Computed values

InSbSe<sub>3</sub> (Pnma, #62), (103) face, terminated by Se over Sb, Se, 2 Se, Se, InSe and Sb / r²SCAN+rVV10 / E<sub>SS</sub> − E<sub>V</sub> (filled surface states) 0.11 eV / lowest empty surface level below the bottom of the conduction band 0.60 eV / mean in-plane tensile surface stress 0.4 N/m
MnSnVF6 (P-31c), (10-12) surface, ending in 2 F over 2 F and MnV / r²SCAN+U / E<sub>SS</sub> − E<sub>V</sub> (filled surface states) 0.26 eV / mean in-plane tensile surface stress 0.5 N/m
LiMg<sub>4</sub>Ru<sub>2</sub>H<sub>13</sub> (P6<sub>3</sub>/mmc, #194), (10-10) face, terminated by half a plane of Mg<sub>4</sub>H<sub>6</sub> over 4 H / r2SCAN / E<sub>SS</sub> − E<sub>V</sub> (filled surface states) 0.14 eV / lowest empty surface level below the bottom of the conduction band 0.17 eV / mean in-plane tensile surface stress 0.6 N/m
alpha-strontium germanate, (110) face, terminated by half a plane of SrO<sub>2</sub> over O / r2SCAN / E<sub>SS</sub> − E<sub>V</sub> (filled surface states) 0.81 eV / mean in-plane tensile surface stress 0.1 N/m